Calculated properties

LDA against the same mixture predicts that 1T-MnLi₂O₂ (compare: mixture) has a LDA decomposition energy (compound minus competing-phase mixture) of 229 meV atom⁻¹. LDA against the same mixture predicts that LiOsWO6 in P321 (compare: mixture) has a LDA decomposition energy (compound minus competing-phase mixture) of 12 meV atom⁻¹. LDA against the same mixture predicts that shandite-type Ni3Pb2Se2 in R-3m (compare: mixture) has a LDA decomposition energy (compound minus competing-phase mixture) of 31 meV atom⁻¹. LDA against the same mixture predicts that CuLa₂CsSe₆ in #15 (compare: mixture) has a LDA decomposition energy (compound minus competing-phase mixture) of 33 meV atom⁻¹. LDA against the same mixture gives Sc₂ZnSe₄ spinel (compare: mixture) a LDA decomposition energy (compound minus competing-phase mixture) of 27 meV atom⁻¹. LDA against the same mixture predicts that Ta₃C₂N in #194 (compare: mixture) has a LDA decomposition energy (compound minus competing-phase mixture) of 7 meV atom⁻¹. LDA against the same mixture predicts that ordered Ba₀.₅Ca₀.₅Cl₂ in #15 (compare: mixture) has a LDA decomposition energy (compound minus competing-phase mixture) of 28 meV atom⁻¹. LDA against the same mixture gives PtIr₂Mg₅ in #141 (compare: mixture) a LDA decomposition energy (compound minus competing-phase mixture) of 32 meV atom⁻¹. LDA against the same mixture predicts that ReTa₃S₆ in #182 (compare: mixture) has a LDA decomposition energy (compound minus competing-phase mixture) of 21 meV atom⁻¹. LDA against the same mixture predicts that CrBe₂SrN₄ in #159 (compare: mixture) has a LDA decomposition energy (compound minus competing-phase mixture) of 37 meV atom⁻¹. LDA against the same mixture predicts that Pd₂FeNaO₆ in #12 (compare: mixture) has a LDA decomposition energy (compound minus competing-phase mixture) of 26 meV atom⁻¹. LDA against the same mixture predicts that MoCu₃O₆ in #1 (compare: mixture) has a LDA decomposition energy (compound minus competing-phase mixture) of 96 meV atom⁻¹.